Relaxed structures from a DFT study of these cases:
- bis(acetylacetonato)dicarbonylruthenium adsorbed on bare Mo(110)
- the reaction Ru(acac)2(CO)2 → Ru(acac)(CO)2* + acac* (Ru(acac)2(CO)2 = bis(acetylacetonato)dicarbonylruthenium) on bare Mo(110)
- the reaction Ru(acac)2(CO)2 → C12H13O6Ru* + H* (by C-H scission; Ru(acac)2(CO)2 = bis(acetylacetonato)dicarbonylruthenium) on bare Mo(110)

They can include metastable forms and reference structures, such as a clean host or a free molecule. Learned potentials proposed many of the starting structures, and made any amorphous part.

A slab (C12H14Mo88O6Ru), relaxed in r2SCAN+rVV10 with the first 44 atoms held:
121
Lattice="12.9631 0 0 -6.1003 11.8623 0 0 0 30" pbc="T T F"
Mo 6.482 0 6
Mo 9.15 0.539 6
Mo 11.819 1.078 6
Mo 1.525 1.618 6
Mo 4.194 2.157 6
Mo 6.863 2.696 6
Mo 9.532 3.235 6
Mo -0.762 3.774 6
Mo 1.906 4.314 6
Mo 4.575 4.853 6
Mo 7.244 5.392 6
Mo -3.05 5.931 6
Mo -0.381 6.47 6
Mo 2.288 7.01 6
Mo 4.956 7.549 6
Mo 7.625 8.088 6
Mo -2.669 8.627 6
Mo 0 9.166 6
Mo 2.669 9.706 6
Mo 5.338 10.245 6
Mo -4.956 10.784 6
Mo -2.288 11.323 6
Mo 0 0 8.223
Mo 2.669 0.539 8.223
Mo 5.338 1.078 8.223
Mo 8.007 1.618 8.223
Mo 10.676 2.157 8.223
Mo 0.381 2.696 8.223
Mo 3.05 3.235 8.223
Mo 5.719 3.774 8.223
Mo 8.388 4.314 8.223
Mo -1.906 4.853 8.223
Mo 0.763 5.392 8.223
Mo 3.431 5.931 8.223
Mo 6.1 6.47 8.223
Mo 8.769 7.01 8.223
Mo -1.525 7.549 8.223
Mo 1.144 8.088 8.223
Mo 3.813 8.627 8.223
Mo 6.482 9.166 8.223
Mo -3.813 9.706 8.223
Mo -1.144 10.245 8.223
Mo 1.525 10.784 8.223
Mo 4.194 11.323 8.223
Mo 1.527 1.614 10.445
Mo -0.761 3.768 10.437
Mo 2.292 7.008 10.448
Mo 4.945 7.55 10.433
Mo 7.59 8.097 10.412
Mo -2.289 11.314 10.441
Mo 9.145 0.541 10.465
Mo 11.823 1.083 10.459
Mo 4.206 2.171 10.466
Mo 6.877 2.696 10.454
Mo 9.538 3.233 10.451
Mo 1.908 4.318 10.463
Mo 4.579 4.867 10.453
Mo 7.236 5.38 10.469
Mo 9.907 5.918 10.458
Mo -0.389 6.471 10.477
Mo -2.683 8.622 10.462
Mo -0.001 9.155 10.451
Mo 2.671 9.708 10.453
Mo 5.336 10.26 10.455
Mo -4.946 10.785 10.453
Mo 0.376 11.859 10.451
Mo 0.802 5.383 12.546
Mo 3.809 8.66 12.548
Mo 6.486 9.2 12.546
Mo -0.005 0.009 12.591
Mo 2.66 0.536 12.602
Mo 5.304 1.039 12.558
Mo 7.998 1.594 12.613
Mo 10.713 2.176 12.574
Mo 0.38 2.686 12.588
Mo 3.019 3.179 12.569
Mo -1.918 4.821 12.635
Mo 3.432 5.927 12.632
Mo 6.102 6.491 12.619
Mo 8.787 7.045 12.596
Mo 1.179 8.099 12.592
Mo -3.807 9.728 12.595
Mo -1.148 10.208 12.604
Mo 1.518 10.764 12.576
Mo 4.189 11.33 12.596
Mo 5.706 3.747 12.736
Mo 8.39 4.247 12.675
Mo -1.425 7.579 12.678
C -3.006 6.417 14.078
O -1.739 6.178 14.356
C 5.425 5.349 14.715
O 6.31 6.395 14.662
H 3.498 6.483 14.703
H 8.268 1.565 14.847
C 7.18 3.481 14.83
O 8.284 4.272 14.789
C 5.86 3.998 14.965
C 4.093 5.741 15.301
C 7.475 2.122 15.397
H 5.137 3.345 15.441
Ru 8.322 6.271 15.443
H 6.587 1.495 15.468
H 3.466 4.881 15.523
O 8.116 8.27 15.745
H 6.597 10.512 15.731
H 4.276 6.315 16.217
H 7.915 2.255 16.392
H -4.76 10.705 16.411
C 9.768 6.147 16.548
C 7.361 8.759 16.65
C 7.227 10.251 16.591
O 7.134 5.771 17.077
O -2.351 6.072 17.324
H 6.777 10.664 17.491
C 6.663 8.047 17.635
C 6.599 6.66 17.816
H 6.109 8.645 18.345
H 5.108 5.363 18.618
C 5.82 6.109 18.978
H 5.292 6.882 19.53
H 6.507 5.592 19.651

A slab (C12H14Mo88O6Ru), relaxed in r2SCAN+rVV10 with the first 44 atoms held:
121
Lattice="12.9631 0 0 -6.1003 11.8623 0 0 0 30" pbc="T T F"
Mo 6.482 0 6
Mo 9.15 0.539 6
Mo 11.819 1.078 6
Mo 1.525 1.618 6
Mo 4.194 2.157 6
Mo 6.863 2.696 6
Mo 9.532 3.235 6
Mo -0.762 3.774 6
Mo 1.906 4.314 6
Mo 4.575 4.853 6
Mo 7.244 5.392 6
Mo -3.05 5.931 6
Mo -0.381 6.47 6
Mo 2.288 7.01 6
Mo 4.956 7.549 6
Mo 7.625 8.088 6
Mo -2.669 8.627 6
Mo 0 9.166 6
Mo 2.669 9.706 6
Mo 5.338 10.245 6
Mo -4.956 10.784 6
Mo -2.288 11.323 6
Mo 0 0 8.223
Mo 2.669 0.539 8.223
Mo 5.338 1.078 8.223
Mo 8.007 1.618 8.223
Mo 10.676 2.157 8.223
Mo 0.381 2.696 8.223
Mo 3.05 3.235 8.223
Mo 5.719 3.774 8.223
Mo 8.388 4.314 8.223
Mo -1.906 4.853 8.223
Mo 0.763 5.392 8.223
Mo 3.431 5.931 8.223
Mo 6.1 6.47 8.223
Mo 8.769 7.01 8.223
Mo -1.525 7.549 8.223
Mo 1.144 8.088 8.223
Mo 3.813 8.627 8.223
Mo 6.482 9.166 8.223
Mo -3.813 9.706 8.223
Mo -1.144 10.245 8.223
Mo 1.525 10.784 8.223
Mo 4.194 11.323 8.223
Mo 6.462 0.023 10.423
Mo 4.183 2.157 10.433
Mo 7.284 5.375 10.441
Mo 4.988 7.513 10.377
Mo -2.669 8.603 10.42
Mo 2.646 9.744 10.408
Mo 9.148 0.544 10.456
Mo 11.801 1.076 10.469
Mo 1.524 1.618 10.456
Mo 6.867 2.702 10.456
Mo 9.541 3.232 10.468
Mo -0.753 3.786 10.457
Mo 1.914 4.331 10.456
Mo 4.577 4.849 10.467
Mo -3.042 5.923 10.454
Mo -0.37 6.479 10.456
Mo 2.264 7 10.453
Mo 7.641 8.09 10.463
Mo 0.004 9.179 10.472
Mo 5.339 10.249 10.516
Mo -4.978 10.79 10.477
Mo -2.296 11.31 10.468
Mo 3.781 8.529 12.448
Mo 0.081 0.089 12.63
Mo 2.767 0.621 12.592
Mo 5.361 1.059 12.582
Mo 8.025 1.592 12.574
Mo 10.682 2.158 12.583
Mo 0.401 2.682 12.581
Mo 3.062 3.235 12.606
Mo 5.737 3.717 12.551
Mo 8.398 4.348 12.585
Mo -1.907 4.883 12.574
Mo 0.812 5.45 12.611
Mo 6.121 6.504 12.61
Mo -1.503 7.57 12.551
Mo -1.181 10.275 12.555
Mo 1.582 10.822 12.634
Mo 3.419 5.841 12.707
Mo 8.687 7.043 12.674
Mo 1.05 8.076 12.722
Mo 6.394 9.128 12.682
Mo -3.786 9.661 12.717
Mo 4.188 11.312 12.867
C 4.753 7.559 14.048
C 2.852 9.723 13.971
O 7.477 10.44 14.007
O 4.823 6.307 14.42
O 1.605 9.46 14.377
Ru 4.658 9.405 14.734
C -4.265 10.124 14.701
C -4.238 8.655 14.91
O 4.847 11.517 14.993
H 9.972 2.167 15.067
H -3.292 8.285 15.301
H 2.206 0.267 15.367
H 11.688 2.089 15.509
C 7.576 8.083 15.609
O 6.508 8.702 15.813
C -3.896 11.104 15.761
C 10.68 1.834 15.851
C 10.554 0.36 16.017
H 8.647 6.227 15.956
H 6.867 6.128 16.076
H -2.895 10.885 16.131
C 7.744 6.745 16.278
H -4.607 11.06 16.596
O 3.906 9.324 16.709
H 10.447 2.385 16.76
C 3.955 11.674 17.182
H 7.782 6.912 17.359
C 3.69 10.306 17.464
H 9.799 0.516 17.962
H 1.998 9.743 18.608
C 3.052 9.972 18.784
H 3.514 9.073 19.191
H 3.117 10.788 19.501

A slab (C12H14Mo88O6Ru), relaxed in r2SCAN+rVV10 with the first 44 atoms held:
121
Lattice="12.9631 0 0 -6.1003 11.8623 0 0 0 30" pbc="T T F"
Mo 6.482 0 6
Mo 9.15 0.539 6
Mo 11.819 1.078 6
Mo 1.525 1.618 6
Mo 4.194 2.157 6
Mo 6.863 2.696 6
Mo 9.532 3.235 6
Mo -0.762 3.774 6
Mo 1.906 4.314 6
Mo 4.575 4.853 6
Mo 7.244 5.392 6
Mo -3.05 5.931 6
Mo -0.381 6.47 6
Mo 2.288 7.01 6
Mo 4.956 7.549 6
Mo 7.625 8.088 6
Mo -2.669 8.627 6
Mo 0 9.166 6
Mo 2.669 9.706 6
Mo 5.338 10.245 6
Mo -4.956 10.784 6
Mo -2.288 11.323 6
Mo 0 0 8.223
Mo 2.669 0.539 8.223
Mo 5.338 1.078 8.223
Mo 8.007 1.618 8.223
Mo 10.676 2.157 8.223
Mo 0.381 2.696 8.223
Mo 3.05 3.235 8.223
Mo 5.719 3.774 8.223
Mo 8.388 4.314 8.223
Mo -1.906 4.853 8.223
Mo 0.763 5.392 8.223
Mo 3.431 5.931 8.223
Mo 6.1 6.47 8.223
Mo 8.769 7.01 8.223
Mo -1.525 7.549 8.223
Mo 1.144 8.088 8.223
Mo 3.813 8.627 8.223
Mo 6.482 9.166 8.223
Mo -3.813 9.706 8.223
Mo -1.144 10.245 8.223
Mo 1.525 10.784 8.223
Mo 4.194 11.323 8.223
Mo 9.178 0.518 10.426
Mo 6.89 2.649 10.409
Mo 4.548 4.869 10.407
Mo -0.386 6.479 10.449
Mo 2.256 7.034 10.42
Mo 7.611 8.065 10.446
Mo 5.345 10.235 10.436
Mo -4.955 10.782 10.429
Mo 0.402 11.861 10.436
Mo 11.83 1.085 10.466
Mo 1.546 1.638 10.471
Mo 4.21 2.138 10.535
Mo 9.543 3.233 10.472
Mo -0.748 3.784 10.45
Mo 1.919 4.317 10.463
Mo 7.246 5.396 10.452
Mo 9.907 5.927 10.455
Mo 4.951 7.54 10.472
Mo -2.682 8.623 10.456
Mo -0.015 9.183 10.463
Mo 2.671 9.704 10.456
Mo -2.258 11.35 10.476
Mo 5.784 3.793 12.505
Mo -3.834 9.648 12.54
Mo 6.813 11.833 12.55
Mo 2.61 0.491 12.625
Mo 7.962 1.568 12.616
Mo 10.741 2.163 12.56
Mo 0.401 2.714 12.616
Mo -1.88 4.883 12.595
Mo 0.768 5.444 12.571
Mo 3.373 5.934 12.611
Mo 8.729 6.95 12.611
Mo -1.534 7.55 12.588
Mo 1.126 8.098 12.574
Mo 3.781 8.683 12.554
Mo 6.473 9.171 12.584
Mo -1.121 10.271 12.569
Mo 1.494 10.843 12.591
Mo 4.179 11.333 12.573
Mo 8.49 4.341 12.671
Mo 6.084 6.523 12.698
Mo 2.985 3.352 12.805
Mo 5.329 1.097 12.935
C 6.987 2.852 14.035
C 4.605 4.739 13.964
O 8.28 2.945 14.334
O 4.65 6.045 14.312
H -4.107 11.359 14.267
C 3.072 1.455 14.611
O 4.456 1.452 14.797
H 1.201 2.436 14.926
C 2.275 2.686 14.884
C 2.458 0.176 15.099
Ru 5.41 3.269 15.128
H -2.891 11.406 15.57
H 1.595 0.333 15.745
O 6.445 4.86 15.831
C 2.605 3.656 15.901
H 0.573 4.414 15.892
H 8.827 6.173 16
H 1.848 5.604 16.256
O 3.747 3.786 16.403
C 1.525 4.57 16.399
O 6.152 2.116 16.674
C 7.372 4.809 16.706
C 8.134 6.093 16.847
H 7.449 6.938 16.781
C 7.103 2.452 17.446
C 7.724 3.705 17.483
H 1.403 4.415 17.474
H 7.946 0.536 17.791
H 8.707 6.137 17.771
H 8.532 3.838 18.188
C 7.559 1.37 18.381
H 6.703 0.994 18.943
H 8.328 1.713 19.069

A slab (C12H14Mo88O6Ru), relaxed in r2SCAN+rVV10 with the first 44 atoms held:
121
Lattice="12.9631 0 0 -6.1003 11.8623 0 0 0 30" pbc="T T F"
Mo 6.482 0 6
Mo 9.15 0.539 6
Mo 11.819 1.078 6
Mo 1.525 1.618 6
Mo 4.194 2.157 6
Mo 6.863 2.696 6
Mo 9.532 3.235 6
Mo -0.762 3.774 6
Mo 1.906 4.314 6
Mo 4.575 4.853 6
Mo 7.244 5.392 6
Mo -3.05 5.931 6
Mo -0.381 6.47 6
Mo 2.288 7.01 6
Mo 4.956 7.549 6
Mo 7.625 8.088 6
Mo -2.669 8.627 6
Mo 0 9.166 6
Mo 2.669 9.706 6
Mo 5.338 10.245 6
Mo -4.956 10.784 6
Mo -2.288 11.323 6
Mo 0 0 8.223
Mo 2.669 0.539 8.223
Mo 5.338 1.078 8.223
Mo 8.007 1.618 8.223
Mo 10.676 2.157 8.223
Mo 0.381 2.696 8.223
Mo 3.05 3.235 8.223
Mo 5.719 3.774 8.223
Mo 8.388 4.314 8.223
Mo -1.906 4.853 8.223
Mo 0.763 5.392 8.223
Mo 3.431 5.931 8.223
Mo 6.1 6.47 8.223
Mo 8.769 7.01 8.223
Mo -1.525 7.549 8.223
Mo 1.144 8.088 8.223
Mo 3.813 8.627 8.223
Mo 6.482 9.166 8.223
Mo -3.813 9.706 8.223
Mo -1.144 10.245 8.223
Mo 1.525 10.784 8.223
Mo 4.194 11.323 8.223
Mo 11.819 1.08 10.443
Mo 1.526 1.618 10.45
Mo 4.591 4.842 10.448
Mo -3.039 5.936 10.433
Mo 2.266 7.023 10.435
Mo 7.616 8.083 10.45
Mo -2.671 8.623 10.448
Mo -0.01 9.181 10.447
Mo 6.49 0.008 10.456
Mo 9.153 0.54 10.451
Mo 4.195 2.152 10.457
Mo 6.865 2.687 10.45
Mo 9.535 3.24 10.454
Mo -0.742 3.787 10.459
Mo 1.905 4.318 10.462
Mo 7.244 5.392 10.473
Mo -0.372 6.478 10.451
Mo 4.94 7.544 10.466
Mo 2.659 9.698 10.463
Mo 5.324 10.231 10.457
Mo -4.957 10.781 10.453
Mo -2.288 11.323 10.461
Mo -1.193 10.28 12.547
Mo 2.663 0.544 12.603
Mo 5.352 1.114 12.602
Mo 8.021 1.631 12.572
Mo 10.694 2.14 12.592
Mo 0.394 2.677 12.586
Mo 3.028 3.157 12.587
Mo 5.677 3.724 12.641
Mo 8.441 4.308 12.555
Mo -1.885 4.832 12.561
Mo 3.461 5.902 12.571
Mo 8.807 7.018 12.58
Mo -1.585 7.548 12.579
Mo 1.052 8.15 12.624
Mo 6.486 9.136 12.581
Mo -3.826 9.71 12.596
Mo 1.527 10.829 12.602
Mo 4.232 11.343 12.562
Mo -6.091 11.86 12.593
Mo 0.802 5.381 12.727
Mo 6.22 6.488 12.664
Mo 3.825 8.62 12.695
C 4.699 5.401 14.075
O 5.928 5.045 14.353
O 1.364 5.848 14.73
O 3.372 8.213 14.714
C 2.195 8.906 14.716
C 0.512 6.916 14.78
C 0.934 8.269 14.894
H 1.573 11.024 14.911
H -1.125 5.582 15.242
H -1.599 7.3 15.201
H 0.15 8.938 15.237
H 3.31 10.686 15.213
C 2.3 10.289 15.321
Ru 3.363 6.157 15.463
C -0.796 6.598 15.468
C 3.393 4.47 16.145
O 5.133 6.769 16.239
H 2.063 10.245 16.391
H 6.908 8.737 16.471
O 3.423 3.395 16.559
H -0.64 6.674 16.551
O 2.328 7.02 17.056
C 5.243 7.632 17.17
C 6.645 8.136 17.348
H 7.335 7.292 17.371
C 2.865 7.78 17.923
C 4.219 8.126 17.987
H 6.759 8.742 18.244
H 1.058 8.791 18.435
H 4.51 8.824 18.759
C 1.912 8.336 18.943
H 1.519 7.515 19.548
H 2.381 9.067 19.598

A slab (C12H14Mo88O6Ru), relaxed in r2SCAN+rVV10 with the first 44 atoms held:
121
Lattice="12.9631 0 0 -6.1003 11.8623 0 0 0 30" pbc="T T F"
Mo 6.482 0 6
Mo 9.15 0.539 6
Mo 11.819 1.078 6
Mo 1.525 1.618 6
Mo 4.194 2.157 6
Mo 6.863 2.696 6
Mo 9.532 3.235 6
Mo -0.762 3.774 6
Mo 1.906 4.314 6
Mo 4.575 4.853 6
Mo 7.244 5.392 6
Mo -3.05 5.931 6
Mo -0.381 6.47 6
Mo 2.288 7.01 6
Mo 4.956 7.549 6
Mo 7.625 8.088 6
Mo -2.669 8.627 6
Mo 0 9.166 6
Mo 2.669 9.706 6
Mo 5.338 10.245 6
Mo -4.956 10.784 6
Mo -2.288 11.323 6
Mo 0 0 8.223
Mo 2.669 0.539 8.223
Mo 5.338 1.078 8.223
Mo 8.007 1.618 8.223
Mo 10.676 2.157 8.223
Mo 0.381 2.696 8.223
Mo 3.05 3.235 8.223
Mo 5.719 3.774 8.223
Mo 8.388 4.314 8.223
Mo -1.906 4.853 8.223
Mo 0.763 5.392 8.223
Mo 3.431 5.931 8.223
Mo 6.1 6.47 8.223
Mo 8.769 7.01 8.223
Mo -1.525 7.549 8.223
Mo 1.144 8.088 8.223
Mo 3.813 8.627 8.223
Mo 6.482 9.166 8.223
Mo -3.813 9.706 8.223
Mo -1.144 10.245 8.223
Mo 1.525 10.784 8.223
Mo 4.194 11.323 8.223
Mo 11.821 1.074 10.441
Mo 4.164 2.192 10.431
Mo 9.522 3.223 10.448
Mo 1.873 4.33 10.446
Mo 7.241 5.376 10.439
Mo 9.914 5.924 10.449
Mo 4.972 7.544 10.436
Mo 7.636 8.085 10.438
Mo 0.023 9.17 10.432
Mo 2.69 9.684 10.421
Mo 5.34 10.233 10.441
Mo -4.946 10.785 10.447
Mo 9.137 0.532 10.473
Mo 1.527 1.641 10.453
Mo 6.842 2.679 10.479
Mo -0.767 3.769 10.463
Mo 4.558 4.855 10.451
Mo -0.39 6.478 10.471
Mo 2.298 7.008 10.456
Mo -2.647 8.643 10.478
Mo -2.288 11.338 10.49
Mo 0.373 11.852 10.467
Mo 6.847 11.835 12.536
Mo 2.62 0.539 12.633
Mo 10.658 2.134 12.575
Mo 0.354 2.686 12.619
Mo 5.79 3.779 12.647
Mo 8.414 4.275 12.572
Mo -1.916 4.838 12.597
Mo 0.725 5.425 12.566
Mo 3.42 5.98 12.556
Mo 6.119 6.491 12.561
Mo 8.776 6.969 12.579
Mo -1.52 7.545 12.587
Mo 1.165 8.117 12.576
Mo 3.824 8.626 12.576
Mo 6.463 9.139 12.593
Mo 1.577 10.696 12.621
Mo 4.251 11.28 12.566
Mo 5.22 1.208 12.675
Mo 8.098 1.577 12.667
Mo 2.996 3.313 12.672
Mo -3.886 9.615 12.656
Mo -1.107 10.274 12.754
C 0.116 11.829 13.967
O 7.508 0.156 14.307
O 5.519 2.643 14.413
C -2.392 10.023 14.366
O 2.869 0.728 14.703
H 0.215 1.668 14.677
C 2.396 2.01 14.783
C 4.546 3.507 14.774
O -3.451 9.561 14.832
C 3.18 3.177 14.968
H 6.02 5.024 15.244
Ru -1.408 11.533 15.181
C 1.004 2.07 15.361
H 2.62 3.999 15.399
C 5.041 4.682 15.591
H 4.344 5.521 15.551
H 0.722 3.08 15.658
O -0.1 10.304 16.08
H 0.945 1.405 16.228
H 2.502 9.665 16.293
H 5.142 4.363 16.634
O 4.904 1.02 16.715
C 0.77 10.679 16.936
C 1.853 9.673 17.176
H 1.419 8.677 17.26
C 5.895 1.026 17.521
C 6.873 0.035 17.62
H 6.567 3.002 17.893
H 2.45 9.903 18.056
H 7.671 0.199 18.331
C 5.991 2.231 18.413
H 4.995 2.627 18.608
H 6.498 2.007 19.349

A slab (C12H14Mo88O6Ru), relaxed in r2SCAN+rVV10 with the first 44 atoms held:
121
Lattice="12.9631 0 0 -6.1003 11.8623 0 0 0 30" pbc="T T F"
Mo 6.482 0 6
Mo 9.15 0.539 6
Mo 11.819 1.078 6
Mo 1.525 1.618 6
Mo 4.194 2.157 6
Mo 6.863 2.696 6
Mo 9.532 3.235 6
Mo -0.762 3.774 6
Mo 1.906 4.314 6
Mo 4.575 4.853 6
Mo 7.244 5.392 6
Mo -3.05 5.931 6
Mo -0.381 6.47 6
Mo 2.288 7.01 6
Mo 4.956 7.549 6
Mo 7.625 8.088 6
Mo -2.669 8.627 6
Mo 0 9.166 6
Mo 2.669 9.706 6
Mo 5.338 10.245 6
Mo -4.956 10.784 6
Mo -2.288 11.323 6
Mo 0 0 8.223
Mo 2.669 0.539 8.223
Mo 5.338 1.078 8.223
Mo 8.007 1.618 8.223
Mo 10.676 2.157 8.223
Mo 0.381 2.696 8.223
Mo 3.05 3.235 8.223
Mo 5.719 3.774 8.223
Mo 8.388 4.314 8.223
Mo -1.906 4.853 8.223
Mo 0.763 5.392 8.223
Mo 3.431 5.931 8.223
Mo 6.1 6.47 8.223
Mo 8.769 7.01 8.223
Mo -1.525 7.549 8.223
Mo 1.144 8.088 8.223
Mo 3.813 8.627 8.223
Mo 6.482 9.166 8.223
Mo -3.813 9.706 8.223
Mo -1.144 10.245 8.223
Mo 1.525 10.784 8.223
Mo 4.194 11.323 8.223
Mo 6.465 0.032 10.411
Mo 4.179 2.158 10.438
Mo -3.034 5.918 10.433
Mo 5.008 7.525 10.42
Mo -2.663 8.595 10.429
Mo 2.657 9.748 10.402
Mo -2.29 11.33 10.44
Mo 9.139 0.552 10.453
Mo 11.79 1.069 10.476
Mo 1.52 1.61 10.462
Mo 6.859 2.714 10.452
Mo 9.538 3.236 10.472
Mo -0.753 3.773 10.456
Mo 1.91 4.326 10.452
Mo 4.572 4.852 10.459
Mo 7.284 5.397 10.471
Mo -0.37 6.473 10.457
Mo 2.269 7.005 10.455
Mo 7.619 8.092 10.467
Mo 0.003 9.172 10.457
Mo 5.324 10.263 10.496
Mo -4.981 10.789 10.479
Mo -1.498 7.534 12.549
Mo 3.789 8.525 12.461
Mo -1.147 10.281 12.547
Mo 0.079 0.007 12.626
Mo 2.743 0.611 12.636
Mo 5.357 1.065 12.566
Mo 8.014 1.598 12.578
Mo 10.687 2.147 12.581
Mo 0.393 2.688 12.586
Mo 3.056 3.222 12.594
Mo 5.736 3.75 12.557
Mo 8.411 4.33 12.584
Mo -1.911 4.874 12.58
Mo 0.787 5.433 12.6
Mo -3.668 9.75 12.582
Mo 1.545 10.834 12.602
Mo 3.412 5.847 12.69
Mo 6.052 6.437 12.671
Mo 8.761 7.04 12.727
Mo 1.063 8.082 12.701
Mo 6.46 9.238 12.76
Mo 4.145 11.302 12.886
C 2.785 9.731 13.944
O 7.124 7.677 14.063
C 4.437 7.526 14.219
O 7.281 10.486 14.283
O 1.543 9.465 14.359
O 4.653 6.299 14.515
C -4.377 10.213 14.686
C 8.318 7.603 14.796
Ru 4.53 9.399 14.786
C -3.963 8.87 14.914
H 2.282 0.44 14.957
H 11.8 2.093 15.133
O 4.672 11.466 15.068
H -3.007 8.791 15.423
C -3.749 11.325 15.477
H 7.891 5.665 15.593
H -2.702 11.123 15.693
H 10.156 2.013 15.759
C 8.304 6.62 15.926
C 11.19 1.73 15.981
C 11.306 0.251 16.05
H 9.322 6.448 16.279
H -4.296 11.476 16.417
O 5.732 9.17 16.479
H 7.69 6.996 16.753
H 11.531 2.225 16.888
C 5.861 11.482 17.103
C 6.119 10.104 17.249
H 12.352 0.269 17.875
H 7.931 9.317 18.017
C 6.966 9.656 18.406
H 6.498 8.798 18.889
H 7.14 10.445 19.134

A slab (C12H14Mo88O6Ru), relaxed in r2SCAN+rVV10 with the first 44 atoms held:
121
Lattice="12.9631 0 0 -6.1003 11.8623 0 0 0 30" pbc="T T F"
Mo 6.482 0 6
Mo 9.15 0.539 6
Mo 11.819 1.078 6
Mo 1.525 1.618 6
Mo 4.194 2.157 6
Mo 6.863 2.696 6
Mo 9.532 3.235 6
Mo -0.762 3.774 6
Mo 1.906 4.314 6
Mo 4.575 4.853 6
Mo 7.244 5.392 6
Mo -3.05 5.931 6
Mo -0.381 6.47 6
Mo 2.288 7.01 6
Mo 4.956 7.549 6
Mo 7.625 8.088 6
Mo -2.669 8.627 6
Mo 0 9.166 6
Mo 2.669 9.706 6
Mo 5.338 10.245 6
Mo -4.956 10.784 6
Mo -2.288 11.323 6
Mo 0 0 8.223
Mo 2.669 0.539 8.223
Mo 5.338 1.078 8.223
Mo 8.007 1.618 8.223
Mo 10.676 2.157 8.223
Mo 0.381 2.696 8.223
Mo 3.05 3.235 8.223
Mo 5.719 3.774 8.223
Mo 8.388 4.314 8.223
Mo -1.906 4.853 8.223
Mo 0.763 5.392 8.223
Mo 3.431 5.931 8.223
Mo 6.1 6.47 8.223
Mo 8.769 7.01 8.223
Mo -1.525 7.549 8.223
Mo 1.144 8.088 8.223
Mo 3.813 8.627 8.223
Mo 6.482 9.166 8.223
Mo -3.813 9.706 8.223
Mo -1.144 10.245 8.223
Mo 1.525 10.784 8.223
Mo 4.194 11.323 8.223
Mo 6.449 0.017 10.424
Mo 1.526 1.621 10.436
Mo 4.182 2.153 10.441
Mo 9.524 3.235 10.444
Mo 1.909 4.317 10.449
Mo 7.272 5.379 10.437
Mo -3.027 5.921 10.44
Mo -0.358 6.49 10.448
Mo 2.281 7.004 10.449
Mo 4.995 7.526 10.395
Mo -2.66 8.612 10.439
Mo 2.636 9.756 10.4
Mo 9.144 0.559 10.465
Mo 11.82 1.073 10.492
Mo 6.858 2.692 10.463
Mo -0.757 3.784 10.462
Mo 4.591 4.856 10.479
Mo 7.645 8.077 10.477
Mo 0.005 9.182 10.46
Mo 5.332 10.257 10.501
Mo -4.964 10.763 10.47
Mo -2.309 11.313 10.457
Mo 3.771 8.558 12.429
Mo -1.207 10.268 12.55
Mo 0.043 0.088 12.576
Mo 2.654 0.587 12.578
Mo 5.339 1.057 12.571
Mo 8.002 1.554 12.598
Mo 10.678 2.202 12.646
Mo 3.043 3.212 12.592
Mo 5.741 3.704 12.556
Mo 8.41 4.301 12.559
Mo -1.882 4.929 12.554
Mo 0.824 5.457 12.593
Mo 8.752 7.031 12.647
Mo -1.454 7.595 12.565
Mo 1.606 10.82 12.625
Mo 0.369 2.766 12.658
Mo 3.42 5.836 12.679
Mo 6.206 6.452 12.701
Mo 1.061 8.109 12.721
Mo 6.411 9.129 12.727
Mo -3.861 9.715 12.727
Mo 4.277 11.276 12.856
H 9.069 2.759 13.683
C 4.685 7.514 13.94
C 2.941 9.785 14.013
O 11.888 0.012 14.416
O 4.708 6.276 14.39
O 1.683 9.509 14.38
O 7.828 9.557 14.355
C -1.023 2.382 14.593
C 8.619 8.444 14.618
H 0.108 2.302 14.657
C 7.849 7.166 14.785
Ru 4.693 9.296 14.789
C 11.395 1.104 15.013
H 8.528 6.335 15.017
H -1.336 3.21 15.226
H -2.759 9.629 15.49
C -3.329 8.722 15.706
C 6.794 7.192 15.789
H -2.625 7.892 15.796
O 6.081 8.191 16.034
C 10.467 0.973 16.057
H 6.841 5.066 16.067
H 10.059 1.896 16.448
O 4.444 10.485 16.427
C 6.637 5.97 16.645
H -3.848 8.865 16.662
C 3.999 11.653 16.702
H 5.634 5.934 17.062
H 7.361 6.016 17.465
H 2.126 11.178 17.568
C 3.038 11.711 17.853
H 8.881 0.868 18.134
H 3.461 11.186 18.71
